{"compound": "reaction AlCpI2* → AlI2* + (Cp)* on Al/Ni-terminated NiAl(110)", "method": "RPBE//rev-vdW-DF2", "remark": "this method puts whole depositions too far uphill", "reaction energy with each species adsorbed separately [eV]": 0.13}
{"compound": "gas-phase dissociative electron attachment e⁻ + borazine → H5B3N3⁻ (SMILES [B]1NBNBN1) + H", "method": "ωB97M-V//ωB97X-D3(BJ)", "remark": "not checked against measurements", "thermochemical onset at 0 K [eV]": 4.35}
{"compound": "gaseous FeI2(CO)4", "system": "name: tetracarbonyldiiodoiron", "method": "binary-encounter-Bethe (BEB) theory on Hartree-Fock orbitals with an ωB97M-V threshold", "remark": "not checked against measurements; Hartree-Fock's electronic state may differ from DFT's", "Maxwellian-averaged ionization rate coefficient at an electron temperature of 2 eV [m³/s]": 1.3e-15, "Maxwellian-averaged ionization rate coefficient at an electron temperature of 3 eV [m³/s]": 7.9e-15, "Maxwellian-averaged ionization rate coefficient at an electron temperature of 5 eV [m³/s]": 4e-14, "Maxwellian-averaged ionization rate coefficient at an electron temperature of 10 eV [m³/s]": 1.7e-13}
{"compound": "a single Rh adatom on bare Si0.5Ge0.5(100), with buckled dimers (p(2×2))", "system": "including any reaction with the surface", "method": "HSE06+D3(BJ)//r²SCAN+rVV10", "remark": "the same calculation in r2SCAN+rVV10 missed its lab check; an atom lies within the surface; it reacts with the surface, and a lower structure may well be missing; the program warned about an electronic state", "energy released on adsorbing a free atom from vacuum (positive if exothermic) [eV]": 4.75}